According to r2SCAN+rVV10, Hg2TeS in R3m has a formation energy from the elements of -0.14 eV per atom.
According to the study of adsorption in HSE06+D4 (starting from r2SCAN's structures), the (001) facet of tetragonal niobium telluride (Nb₂Te) in P4/nmm has a ΔE_H* (HSE06+D4) of 0.08 eV, a ΔE_N* (HSE06+D4) of 1.02 eV and a difference in adsorption energies ΔE_ads(H) − ΔE_ads(N) from D4-corrected HSE06 of -0.94 eV.